Simulation summary

GeSb2Te4 [R-3m], neutral Te vacancy (next to 3 Sb and 3 Te), 28-atom cell
functional: PBE
density of states within about 0.4 eV of the Fermi level: 0.540 states/eV per atom

Co4 Ge1 Si1 [No. 26], Fe$_\text{Co}$ (next to 8 Co, 3 Ge and 2 Si), 12.5% Fe
functional: LDA
density of states within about 0.4 eV of the Fermi level: 1.081 states/eV per atom
spin polarisation near the Fermi level: -10.65 %
net spin moment of the cell: 2.403 μB
largest spin moment on one atom: 0.972 μB

Co1 Mn1 Ni1 Pt1 [No. 74]
functional: revPBE
density of states within about 0.4 eV of the Fermi level: 1.127 states/eV per atom
spin polarisation near the Fermi level: 4.76 %
largest spin moment on one atom: 2.992 μB

Co1 Ga5 Y1 [No. 123], Fe$_\text{Co}$, 1 in 4
functional: BLYP
density of states within about 0.4 eV of the Fermi level: 0.373 states/eV per atom

Al1 Ga3 N3 P1 [No. 156], Si$_\text{Ga}$ (site 1 of 3), 16.7% Si
functional: revPBE
density of states within about 0.4 eV of the Fermi level: 0.123 states/eV per atom

As1 Ga2 N1 [No. 156], Ge$_\text{As}$ (site 1 of 4), 25% Ge
functional: PBE
density of states within about 0.4 eV of the Fermi level: 0.147 states/eV per atom

Hf2 S1 Se1 Te2 [No. 8], Br$_\text{S}$ (site 2 of 2), 1 in 4
functional: LDA
density of states within about 0.4 eV of the Fermi level: 0.254 states/eV per atom

HfTiSi2 [P21/m], Sc substituting for Hf, under -0.8% of biaxial strain in the (001) plane (on the ordered crystal's own axes), 12.5% Sc
functional: PBEsol
density of states within about 0.4 eV of the Fermi level: 0.371 states/eV per atom